Calculated properties

## ordered Mg0.5Cd0.5S (P3m1)
r2SCAN results
field gradient Vzz (Mg): 1.41 ×10²¹ V/m²
field gradient's asymmetry (Mg): 0.00
quadrupole coupling size (Mg): 6.81 MHz
highest NQR line (Mg): 2.04 MHz
field gradient Vzz (Cd): -10.1 ×10²¹ V/m²
field gradient's asymmetry (Cd): 0.00

## C10H12CuN8O (P-1)
r2SCAN+rVV10 results
volume: 10 Å³ per atom

## Ba4In2F (I4/mmm)
r2SCAN results
shear modulus: 10.4 GPa
Young's modulus: 27.1 GPa
Poisson ratio: 0.31
density: 4.78 g/cm³
hydrostatic bulk modulus: 23.4 GPa
universal anisotropy index: 0.33

## Li4MnVW2O12 (P1)
HSE06 results
sizes of the largest moments within atomic spheres (Mn): 3.30 μB